Computed values

| compound | theory | remark | adatom binding energy relative to the free atom (negative = bound) [eV] |
|---|---|---|---|
| a single Mo adatom on Cu(100) with Zn in a quarter of its top layer | GGA-PBEsol | the same calculation in r2SCAN+rVV10 missed its lab check on metal adatoms; the added element's arrangement is assumed | -3.017 |